DFT results

When PdSbAs (Pmn21) (+0.8% biaxial strain in the (001) plane) is calculated with PBEsol, the DOS near EF (about ±0.2 eV) is 0.405 states/eV per atom, the strain energy per atom is 1.574 meV per atom and the mean biaxial stress (tension positive) is 1.522 GPa. We ran PBEsol+D3(BJ) on In₂Hg₂Sr (I4/mmm) and found that its DOS near EF (about ±0.2 eV) is 0.380 states/eV per atom. We ran LAK on Co₂GaV (P4/mmm) and found that its DOS near EF (about ±0.2 eV) is 0.544 states/eV per atom, its mean Fermi velocity ⟨vF⟩ is 2.388 10⁵ m/s, its spin polarisation near the Fermi level is 90.13 % and its maximum local spin moment is 1.187 μ_B. When GaGeSb (P-3m1) is calculated with LDA, the DOS near EF (about ±0.2 eV) is 0.070 states/eV per atom, the GH is 34.61 GPa, the VRH Young's modulus is 86.62 GPa, the elastic stiffness constant C11 is 105.0 GPa, the elastic stiffness constant C12 is 33.21 GPa and the elastic stiffness constant C13 is 31.97 GPa. We ran optB88-vdW on C11b AlCr₂ (I4/mmm) (-0.8% isotropic strain within the (110) plane) and found that its DOS near EF (about ±0.2 eV) is 0.858 states/eV per atom, its mean Fermi velocity ⟨vF⟩ is 2.719 10⁵ m/s, its strain energy per atom is 1.972 meV per atom and its mean biaxial stress (tension positive) is -3.039 GPa. We ran PBEsol on ordered Sn₀.₃₇₅Si₀.₁₂₅Ge₀.₅ (Amm2) ((100) in-plane biaxial strain of +1%, no out-of-plane cell relaxation) and found that its DOS near EF (about ±0.2 eV) is 0.091 states/eV per atom, its strain energy per atom is 2.171 meV per atom and its mean biaxial stress (tension positive) is 1.275 GPa. Experiment gives unstrained FePt3 (Cu3Au type, Pm-3m) an ordered moment of 3.3 μB (for Fe, 0 K, saturation moment). When L12 FePt3 (Pm-3m) (+3% uniaxial strain along [110], other dimensions held) is calculated with HSE06 (remark: not the ground state), the DOS near EF (about ±0.2 eV) is 0.340 states/eV per atom, the spin polarisation near the Fermi level is -24.08 %, the maximum local spin moment is 3.877 μ_B, the strain energy per atom is 15.33 meV per atom and the uniaxial stress σ (positive in tension) is 10.53 GPa. We ran AM05 on Zn₃AgMg₂ (R-3m) and found that its DOS near EF (about ±0.2 eV) is 0.273 states/eV per atom. When Zr₂CN (Pnnm) is calculated with r2SCAN+SOC, the DOS near EF (about ±0.2 eV) is 0.314 states/eV per atom. We ran LDA on CoSc₂ (I4/mcm) and found that its DOS near EF (about ±0.2 eV) is 1.260 states/eV per atom. We ran PBEsol on Ti₂LaSi₄ (I4/mmm) (constrained to the LaTi₂Ga₄ lattice) and found that its DOS near EF (about ±0.2 eV) is 0.529 states/eV per atom. When Mo2MnVPt4 (Cmmm) is calculated with r²SCAN (remark: doubtful), the DOS near EF (about ±0.2 eV) is 0.632 states/eV per atom, the spin polarisation near the Fermi level is -5.02 % and the maximum local spin moment is 3.687 μ_B. When NiCuIn4 (P4/mmm) (at 3 GPa) is calculated with PBEsol, the DOS near EF (about ±0.2 eV) is 0.338 states/eV per atom. When Ag₃CuNi (Cm) (pressure: 16 GPa) is calculated with HSE06, the DOS near EF (about ±0.2 eV) is 0.276 states/eV per atom. We ran WC on CsCl-type InRh and found that its DOS near EF (about ±0.2 eV) is 0.630 states/eV per atom and its mean Fermi velocity ⟨vF⟩ is 3.941 10⁵ m/s. When NiAlP (P-6m2) is calculated with r²SCAN, the DOS near EF (about ±0.2 eV) is 0.347 states/eV per atom and the mean Fermi velocity ⟨vF⟩ is 8.169 10⁵ m/s.